First-principles data

Compound & Space group & Functional & Formation energy [eV per atom] \\
\hline
SrGa3(BO3)4 & R32, #155 & r2SCAN & -2.4 \\
NaTl3In2Br6 & C2/m, #12 & r²SCAN+rVV10 & -1.0 \\
Sr4N2IBr & R-3m, #166 & r²SCAN+rVV10 & -1.5 \\
BeGeCl4 & Cmcm, #63 & r²SCAN+rVV10 & -1.3 \\
Sr2MnCmO6 & P2_1/c, #14 & r²SCAN+U & -2.8 \\
Cs4Pa3USe12 & Im-3m & r²SCAN+rVV10 & -1.6 \\
LiBaMoN3 & Cmcm, #63 & r2SCAN & -0.9 \\
Pd6AuAs & C2/m & r2SCAN & -0.2 \\
Pt5Ge2 & C2/c, #15 & r2SCAN & -0.4 \\
Sr2Ca2IrO6 & C2, #5 & r2SCAN & -2.6 \\
VPO4 & Pnma & r²SCAN+U & -2.6 \\
Y2NiZn & P2_1/m, #11 & r2SCAN & -0.4 \\
K2NaIrO4 & I-4 & r2SCAN & -1.3 \\
LiMnPaSe4 & Imma, #74 & r²SCAN+rVV10 & -1.3 \\
YScIrAg & F-43m, #216 & r2SCAN & -0.6 \\
Ca2Pt6SnB & R-3m, #166 & r2SCAN & -0.8 \\